Computed values

Si(100)-(2×1) with one Cl on each dimer atom and adsorbed BH3 (non-dissociative adsorption, θ = 0.85 nm⁻²) was studied in ωB97M-V//r²SCAN+rVV10 (remark: not checked against measurements; counts from the monomer, though the vapour can be largely dimers; at best metastable, as a reacted form is lower in r2SCAN+rVV10), where its adsorption energy (negative if bound) equals -0.33 eV.

CH4 on Ge(100)-(2×1) bearing an OH–H pair on every dimer in the same-side (non-alternating) arrangement along the row (non-dissociative adsorption, θ = 0.78 nm⁻²) was studied in RPBE-D3//r²SCAN+rVV10 (remark: not checked against measurements), where its adsorption energy (negative if bound) equals -0.16 eV.

HfCp2Cl2 adsorbed on α-cristobalite SiO2(101) with 4.9 single silanols per nm² (non-dissociative adsorption, θ = 0.61 nm⁻²) was studied in r²SCAN+rVV10 (remark: this method missed its lab check), where its adsorption energy (negative if bound) equals -0.91 eV.

HMe-amd adsorbed on Si-terminated MnP-type RhSi(011) (axes b < a < c) (HMe-amd: N,N'-dimethylacetamidine) was studied in rev-vdW-DF2 (remark: this method missed its lab check), where its adsorption energy (negative if bound) equals -2.08 eV and its formation energy (against CH4(g), NH3(g) and H2(g)) equals 2.46 eV.